Calculated properties

Co3IrNi [Cm] by PET-OMat-S (machine-learned potential) -> bulk modulus 140 GPa
Ti2Ta [Cmcm] by OFR2 -> volume 17.3 Å³ per atom
RuAg [Pmma] by BEEF-vdW -> volume 16.4 Å³ per atom
InGa2AlAs4 [Pmm2], biaxial ε∥ = -1.6%, (001) plane by hybrid DFT (HSE06) -> lattice constant a 4.020 Å, lattice constant b 4.024 Å, lattice constant c 11.78 Å, density 5.063 g/cm³, mean distance to the nearest neighbour 2.473 Å, shortest distance from As to its first shell of neighbours 2.449 Å
BaMg2As2O8 [R-3], at 6 GPa by DFT-PBEsol -> volume 11.8 Å³ per atom
Ti3Mo2 [R-3m] by DFT (r2SCAN) -> lattice constant a 4.493 Å, lattice constant c 13.89 Å, density 6.880 g/cm³, mean distance to the nearest neighbour 2.641 Å
H2GaCl5 [P1] by HSE06+D3(BJ) (remark: without LO-TO splitting) -> highest zone-center phonon 2805 cm⁻¹
Mg2Hg5STe6 [R3m] by DFT (r2SCAN) -> density 6.548 g/cm³, mean distance to the nearest neighbour 2.751 Å, lattice constant a 4.574 Å, lattice constant c 77.64 Å, mean distance from the Hg site to its 4 nearest neighbours 2.812 Å